As2Se3 [R-3m], +1.2% biaxial strain in the (0001) plane; LAK; calculated Eg^dir 0.718 eV; vs experimental value: unstrained As2Se3 (phase not stated): smallest direct gap = 2.2 eV (single crystal, optical absorption and photoconduction)
Li2ZnBr4 [I-4]; r²SCAN; maximum phonon frequency at Γ (simulation cell) 328.8 cm-1
HfNiPt₂ [P4/mmm, No. 123]; MACE-MPA-0 (machine-learned potential); lowest ω_opt(Γ) (< 0 if imaginary) 119.5 cm-1
AuInSb₂ [Pmm2, No. 25]; r²SCAN; cell volume per atom 25.2 Å3/atom
BaGaOP [P3m1, No. 156]; PBEsol+D3; cell volume per atom 21.4 Å3/atom
N₃Nb₂Ta [P31m, No. 157]; PET-OMAD-S (machine-learned potential); E_f -0.89 eV/atom
B₃GaN₃P [R3m, No. 160]; HSE06; E_f -0.45 eV/atom
ClFHNa [Pmn2₁, No. 31]; G0W0+BSE; binding energy of the lowest Q = 0 exciton 1.157 eV; EX (lowest bright state) 7.441 eV; BSE refractive index at 589 nm 1.520
ScAu5 [P4/mmm]; vdW-DF (remark: doubtful: it relaxed to a cell whose proportions differ from the given one's by over 8%); E_f -0.38 eV/atom
Cl₆MnRbSc [P312, No. 149]; r2SCAN+rVV10; largest on-site spin moment 4.558 Bohr magnetons
HfO₆Sc₂Zn [R3, No. 146]; GGA-PBEsol; bulk modulus K 175 GPa
C₃Mo₄N₃Ta₂ [P3m1, No. 156]; rMS-RPBEl; electronic DOS in a window of about ±0.4 eV centered on the Fermi energy 0.386 states/eV per atom